Calculated properties

| Crystal | Symmetry | System | Functional | Remark | Defect–dislocation binding energy for q = 0, positive for attraction [eV] |
|---|---|---|---|---|---|
| Si | Fd-3m | Ti on Si's site at the 30° Shockley partial, Burgers vector 1/6⟨112⟩, line along ⟨110⟩, glide plane (111), core structure: glide set, with its core atoms paired along the line, one defect per 15.4 Å of line | r2SCAN | this method missed its lab check | 1.01 |